## InSb (110) on Ga2AsP (100) [zincblende (110)], fit 3
r2SCAN+rVV10 results
work of separation: 0.876 J/m^2
shortest interfacial contact distance: 2.52 Å
interface dipole Δ: -0.486 eV

## TiSi/InGaP2 (001) contact
r2SCAN with HSE06 band edges results
remark: this method failed a lab check: a barrier's change between two contacts on one III–V crystal; this method failed a lab check: a barrier's change between two nitrides or other such compounds on Si or Ge
n-type Schottky barrier: 0.825 eV
p-type Schottky barrier: 0.909 eV

## BaMgO2 in P3121
DFT-r2SCAN results
r2SCAN work of adhesion to Ag(111): 0.65 J/m^2
r2SCAN interface energy with Ag(111): 1.34 J/m^2
adhesion-to-cohesion ratio for contact with silver (111) at the r²SCAN level: 0.36

## SnSe/PtSSe van der Waals heterostructure
HSE06 with r2SCAN's spin-orbit shift results
theoretical E_g(bottom layer): 2.11 eV
theoretical E_g(top layer): 1.51 eV

## CuInS2 (110) covered by AlSb (110)
r2SCAN+rVV10 with HSE06 band edges results
hole barrier from the film into the substrate: 0.178 eV
electron barrier from the substrate into the film: 0.544 eV

## La3TaO7 (110) on Si (111), fit 2
r2SCAN+rVV10 results
shortest interfacial contact distance: 1.65 Å

## Sn2Sc6O in P-3m1, trigonal
DFT-r2SCAN results
K_0: 85 GPa

## Pd2Si (11-21) on Te2O5 (001)
r2SCAN+rVV10 results
remark: this method failed a lab check: work of separation
work of separation: 1.19 J/m^2

## Cmcm VB(010) on Pmna PdP2O6(010)
r2SCAN+rVV10 results
shortest interfacial contact distance: 1.94 Å

## Os (0001)/InTaO4 (010) (wolframite type) interface
r2SCAN+rVV10 results
remark: this method failed a lab check: a work of adhesion's change between two substrates
work of separation: 1.84 J/m^2
W_ad (capped at 2γ_metal): 1.84 J/m^2
contact angle (CA): 120 deg

## LaOCl/ZrNI van der Waals heterostructure
HSE06 with r2SCAN's spin-orbit shift results
theoretical E_g(bottom layer): 1.17 eV
theoretical E_g(top layer): 5.90 eV

## F-43m ZnTe(110) on P21/m ZrSe3(001)
r2SCAN+rVV10 results
work of separation: 0.200 J/m^2
shortest interfacial contact distance: 3.66 Å
interface dipole Δ: 0.0400 eV